DFT results

We ran r²SCAN+SOC on the (11$\bar{2}$0) trigonal NbAlMo surface [P3m1] (11.3 Å thin film) and found that its WF is 4.42 eV.
We ran r²SCAN+D3(BJ) on the (001) surface of CrB-type CaSi [Cmcm] (3.9 Å film) and found that its WF is 2.83 eV.